First-principles data

Crystal	System	Functional	Remark	Result
interstitial H in amorphous In-Ga-Zn oxide (In:Ga:Zn = 2:1:3)	mean over O sites bonded to 3 In	r2SCAN	a learned potential made the glass; not checked against measurements	energy relative to the average O site (charge +1) -0.27 eV
reaction Sc(MeCp)2* → Sc(cyclo[C(CH2)CHCHCHCH])(MeCp)* + H* on Sc/Si-terminated ScSi(010) (axes c < a < b)	-	r2SCAN+rVV10//rev-vdW-DF2	the same calculation in rev-vdW-DF2 missed its lab check; the barrier may be too low, as DFT didn't follow the whole path	activation barrier from the adsorbed reactant 1.19 eV
two-atom system of uncharged Tc and Ba in free space	lowest electronic state found, classical scattering, repulsive part of the potential, vs. center-of-mass energy	scalar-relativistic MP2	not checked against measurements; less sure, as one determinant describes the pair poorly; far from CCSD(T), as second order isn't enough	momentum-transfer cross section (at 100 eV) 5.33 Å²; momentum-transfer cross section (at 300 eV) 3.51 Å²; momentum-transfer cross section (at 1000 eV) 1.97 Å²; momentum-transfer cross section (at 3000 eV) 1.07 Å²
NH2/NH-terminated amorphous Si3N4 (4.3 NH2/nm², 4.3 NH/nm²)	reaction [C2H3O2]* + TiCl4 → Cl* + [C2H3O2]TiCl3 at a full inhibitor layer of acetic acid (bound by AcOH + NH2* → C2H3O2* + NH3; 4.3 per nm²), 1.16 nm² supercell	HSE06-D3(BJ)//r2SCAN+rVV10	not checked against measurements; its edge-sharing tetrahedra may be unusually reactive; one patch of a glass that a learned potential made; the slab has a lower form	transition-state energy (relative to the separated reactants) 0.58 eV; activation barrier (from the adsorbed state) 1.74 eV; reaction energy (from the separated reactants to the separated products) 0.35 eV
AlN(0001) with 75% of the surface Al atoms bearing NH2 and 25% bearing NH3	HfCl4 adsorbed, surface cell area 1.00 nm², p = 10 Pa	transition-state theory on optB88-vdW//r2SCAN+rVV10	not checked against measurements; the polar slab has an unscreened field	log10 of the equilibrium fractional coverage by the intact molecule, ignoring reactions (250 °C) -1.2
O-vacancy defect near the interface of an amorphous SiO2 film on amorphous InGaZnO4	0.3 Å into the amorphous SiO2 from interface 1, total charge +2, reaction: H in the O vacancy + H on a nearby anion → the vacancy + H2	r2SCAN	one path at one site in one model; the H2 is bound to the site; not checked against measurements	reaction energy (final less initial state) 1.88 eV
amorphous In-Zn oxide (In:Zn = 1:2)	In atom (neighbours O at 2.05, 2.08, 2.10, 2.18 and 2.63 Å; nearest metal Zn at 2.89 Å; 2.15 Å from the defect) at an O vacancy (charge +1; the missing O was bonded to 2 In and 1 Zn; nearest metals Zn at 1.7 Å, In at 2.1 Å, In at 2.1 Å, Zn at 2.9 Å and Zn at 3.2 Å)	LAK on r2SCAN geometries	a learned potential made the glass; this form is never the stable one in HSE06	net s spin on the atom (in its PAW sphere) 0.002 electrons; net p spin on the atom (in its PAW sphere) 0.010 electrons; net d spin on the atom (in its PAW sphere) 0.013 electrons
isolated neutral Co–Co atom pair	lowest electronic state found, relative to the separated-atom limit	scalar-relativistic CCSD(T)	not checked against measurements	interaction energy (0.25 Å apart) 7822.6 eV; interaction energy (0.3 Å apart) 5052.1 eV; interaction energy (0.35 Å apart) 3442.7 eV; interaction energy (0.4 Å apart) 2423.1 eV; interaction energy (0.45 Å apart) 1658.8 eV; interaction energy (0.5 Å apart) 1153.2 eV
gas-phase EI fragmentation Pd(CO) + e⁻ → [CO]⁺ + Pd + 2e⁻	-	r2SCAN-D4//ωB97X-D3(BJ)	not checked against measurements	thermochemical threshold energy at 0 K 16.25 eV
O_i near the a-Al2O3/a-InGa3Zn2O8 interface	0.9 Å into the amorphous InGa3Zn2O8 from interface 2, bonded to 1 Al + 1 In + 1 O at charge +2, bonded to 1 Ga + 1 In + 1 Zn at charge -2	HISS	one site in one model; a metastable level in HSE06; not converged with the cell's size; the same calculation in HSE06 missed its lab check	transition level above valence band of amorphous InGa3Zn2O8 (+2/+1) 1.56 eV
the reaction AlH(CH3)2* + RuCl2(CO)3* → AlH(CH3)2Cl* + RuCl(CO)3* on Al-terminated RuAl(100)	-	r2SCAN+rVV10//rev-vdW-DF2	this method puts whole depositions too far uphill	reaction energy (each species adsorbed separately) -0.77 eV
low-density amorphous InGaZnO4 (5.53 g/cm³)	Ga atom (bonded to 4 O; 3.80 Å from the defect) at interstitial H (charge -1; as H on metal; nearest metals Zn at 1.7 Å, Zn at 1.7 Å, Ga at 3.3 Å, Zn at 3.5 Å and In at 3.7 Å)	HSE06 on r2SCAN geometries	such values missed their lab check; a learned potential made the glass; usually not the lowest form at this charge	quadrupole coupling C_Q of ⁷¹Ga -11.5 MHz
amorphous In-Ga-Zn oxide (In:Ga:Zn = 1:1:4)	O atom (of a hydroxyl; neighbours Ga at 1.99 Å (which has 5 O), Zn at 2.01 Å (4 O), Zn at 2.18 Å (5 O); H at 0.979 Å; 0.98 Å from the defect) at interstitial H (charge +1; as a hydroxyl; nearest metals Zn at 2.4 Å, Ga at 2.5 Å, Zn at 2.7 Å, Zn at 2.7 Å and Zn at 2.7 Å)	r2SCAN with half a core hole	such values missed their lab check; a learned potential made the glass; includes a lasting rearrangement of the glass	shift of the onset of the O K-edge absorption (relative to the same atom without the defect) 1.84 eV; shift of the centroid of the O K-edge absorption (relative to the same atom without the defect) 1.57 eV
splitting of surface-bound C2H2 into 2 surface-bound CH fragments on iridium(111) with a pre-existing silicon coverage of 16.5 atoms per nm²	surface cell area 1.03 nm²	RPBE//rev-vdW-DF2	the surface itself rearranges; the layer has a lower arrangement that the search missed; the layer is metastable	activation barrier from the adsorbed reactant 1.91 eV
Co(C2H4)Cl* on Al/Co-terminated CoAl(110)	-	RPBE//rev-vdW-DF2	the same calculation in rev-vdW-DF2 missed its lab check	formation energy (against Co(s), CH4(g), HCl(g) and H2(g)) 2.11 eV
amorphous SiO2 with 4.1 OH/nm²	inhibitor layer of butylamine (bound by BuNH2 + OH* → C4H10N* + H2O), 1.45 nm² supercell	ωB97M-V//r2SCAN+rVV10	r2SCAN+rVV10 missed its lab check on layers' densities and losses; one patch of a glass that a learned potential made; the slab has a lower form; this layer may not form	reaction energy per added molecule (from 0 to 0.7 per nm²) -0.04 eV; reaction energy per added molecule (from 0.7 to 1.4 per nm²) 0.12 eV; reaction energy per added molecule (from 1.4 to 2.1 per nm²) 0.15 eV; reaction energy per added molecule (from 2.1 to 2.8 per nm²) 0.09 eV